DFT results

According to r2SCAN+rVV10, antipolar orthorhombic (Pbca) Hf0.5Zr0.5O2 with Eu on 18.8% of the cation sites and compensating vacancies on 4.69% of the O sites (stress-free, one quasi-random Hf13Zr13Eu6O61 cell) (remark: the antipolar phase is strongly distorted; a more distorted form of the stress-free antipolar phase is lower) has a Q$_{Bader}$(Eu), mean of 2.21 e, a Q$_{Bader}$(Hf), mean of 2.72 e, a Q$_{Bader}$(Zr), mean of 2.68 e and a Q$_{Bader}$(O), mean of -1.37 e.